Q: What does r2SCAN meta-GGA give for Sc4Nd3CaTe8 (R3m, no. 160)?
A: The formation energy is -1.44 eV/atom.

Q: What does r2SCAN meta-GGA give for ZnIn(AsO4)F2 (Pna21)?
A: The formation energy is -1.93 eV/atom.

Q: What does r2SCAN meta-GGA give for ordered Ta3Ga0.5Al1.5 (Amm2, no. 38)?
A: The formation energy is -0.30 eV/atom.

Q: What does r2SCAN meta-GGA give for Ba2WO5 (P4mm)?
A: The formation energy is -2.86 eV/atom.